Simulation summary

Ag3PdCu2Sn2 (Amm2) | TM | ΔHf: -0.1 eV/atom
TaTiCN (Pmm2) | RPA@r2SCAN | ΔHf: -0.7 eV/atom
ordered Al0.8Ga0.2Sb0.8As0.2 (Imm2) | GGA-PBEsol | ΔHf: -0.2 eV/atom
ordered Mg0.5Cd0.5PtIn (P-4m2) | HSE | ΔHf: -0.6 eV/atom
HfRuIrIn (F-43m) | GGA-PBEsol | ΔHf: -0.6 eV/atom
NaLiSeO4 (I-4) | MACE-MPA-0 (machine-learned potential) | ΔHf: -1.5 eV/atom
SrMgAl3 (I-4m2) | vdW-DF3-opt1 | ΔHf: -0.3 eV/atom
Ti2MoPd (P4/mmm) | LAK | ΔHf: -0.4 eV/atom
YNiSi2 (Amm2) | HSE | ΔHf: -0.5 eV/atom
VPtS2Se2 (P3m1) | rVV10 | ΔHf: -0.6 eV/atom
K2Ag2TiSe4 (C222) | r2SCAN+rVV10 | ΔHf: -1.0 eV/atom
Ta3VW4 (P4/mmm) | vdW-DF3-opt1 | ΔHf: -0.1 eV/atom
TaNi3 (Pm-3m) | SevenNet-l3i5 (machine-learned potential) | ΔHf: -0.3 eV/atom
Pd2AuSn2 (P3m1) | PET-OMat-S (machine-learned potential) | ΔHf: -0.4 eV/atom
CdNbPd2 (P4/mmm) | BEEF-vdW | ΔHf: -0.3 eV/atom
HfAuZn4 (P6/mmm) | HSE (remark: doubtful: it includes the strain energy of another functional's geometry) | ΔHf: -0.2 eV/atom
Ba2Ta2O7 (C2/m) | GGA-PBEsol | ΔHf: -3.0 eV/atom
ZrTiZnIn (P4mm) | HSE | ΔHf: -0.2 eV/atom
ScCuRhSi2 (I-4m2) | r²SCAN | ΔHf: -0.8 eV/atom
RuAl2 (I4/mmm) | HSE (remark: doubtful: it includes the strain energy of another functional's geometry) | ΔHf: -0.9 eV/atom
HfSeTe (C2/m) | HSE (remark: doubtful: it includes the strain energy of another functional's geometry) | ΔHf: -1.3 eV/atom
NiIn6 (P4/mmm) | HSE (remark: doubtful: it includes the strain energy of another functional's geometry) | ΔHf: 0.0 eV/atom
MnWPt10 (C2/m) | HSE (remark: not the ground state; doubtful) | ΔHf: -0.4 eV/atom
WMo3C4 (Pmm2) | TM | ΔHf: -0.2 eV/atom